Task: estimate the PBEsol result for Ga2BiSb (P-4m2) (P-4m2 order with 17% unlike pairs).
Answer: formation energy per atom -0.04 eV/atom

Task: estimate the HSE06 result for trigonal PbGe3C2 (No. 156) (under biaxial strain of -0.75% in the (11-20) plane).
Answer: average DOS within approximately ±0.2 eV of the Fermi level 0.084 states/eV per atom

Task: estimate the PBEsol result for tetragonal BaTiSn2O6 (No. 99).
Answer: formation energy per atom -2.32 eV/atom

Q: What does r2SCAN give for orthorhombic BeAsP (No. 33)?
A: The hole effective mass m_h* harmonically averaged over directions is 0.561 mₑ.

Task: estimate the r2SCAN result for orthorhombic HfCuPb (No. 62) (remark: doubtful).
Answer: imaginary refractive index (589 nm) 2.929

Q: What does HSE06 give for orthorhombic In5As3S3 (No. 25) (under biaxial strain of +2.4% in the (010) plane)?
A: The unit-cell parameter a is 4.290 angstrom, the lattice parameter b is 12.42 angstrom, the c is 6.154 angstrom, the theoretical density is 4.532 g/cm^3, the mean NN distance is 2.528 angstrom and the min. S–1NN distance is 2.394 angstrom.

Task: estimate the PET-OMat-S (machine-learned potential) result for IrRuZnGa (F-43m).
Answer: formation energy per atom -0.21 eV/atom

Task: estimate the MACE-MPA-0 (machine-learned potential) result for trigonal CaLaNi2Pb2 (No. 164).
Answer: formation energy per atom -0.33 eV/atom

Q: What does r2SCAN give for epsilon-Cu3Sn (Pmmn)?
A: The average DOS within approximately ±0.2 eV of the Fermi level is 0.259 states/eV per atom.

Task: estimate the r2SCAN+D3(BJ) result for triclinic C12H8N2O4 (No. 2).
Answer: electron band mass 0.97 mₑ

Task: estimate the PBEsol result for orthorhombic Cu2SnTe3 (No. 44).
Answer: average volume per atom 28.0 Å^3/atom

Task: estimate the HISS result for tetragonal FeCo2Rh (No. 119).
Answer: average DOS within approximately ±0.2 eV of the Fermi level 0.283 states/eV per atom, spin polarization ratio near the Fermi energy -25.59 % and max. atomic spin moment m_s 3.421 μB

Q: What does PBEsol give for trigonal SnSiO4 (No. 150)?
A: The formation energy per atom is -2.09 eV/atom.

Q: What does PET-OMat-S (machine-learned potential) give for monoclinic MnAg2 (No. 12) (under biaxial strain of +1% in the (010) plane)?
A: The strain energy E_s is 0.699 meV/atom and the avg. in-plane stress (+ = tension) is 0.661 GPa.

Q: What does r2SCAN+rVV10 give for V2ZrS4Te2 (P-3m1)?
A: The average volume per atom is 22.5 Å^3/atom.

Task: estimate the r2SCAN result for monoclinic Ca2YRuO6 (No. 12) (remark: not the ground state).
Answer: formation energy per atom -2.74 eV/atom